Calculated properties

Compound, Symmetry, System, Functional, Remark, Directional harmonic mean hole mass ⟨1/mh*⟩⁻¹ [m₀]
Ge2SeTe, -, "sheet, -2% uniaxial strain in its plane, at right angles to a shortest lattice vector", LDA+SOC, -, 0.199
CoSbS, P213, uniaxial strain ε = -1% along [001], DFT (PBE), doubtful, 0.508
Zn2NCl, P3m1, -, r2SCAN+D4, doubtful, 0.220
ZrS2, P21/c, uniaxial strain ε = +1.5% along [001], DFT (PBE), -, 0.438